Calculated properties

PBEsol predicts that BaGeAs2O8 (#12) ((001) biaxial strain, ε = -1%) has an atomic volume of 13.7 Å3/atom.
vdW-DF2 gives Hf3ZrV4Ge4 (#107) an atomic volume of 17.6 Å3/atom.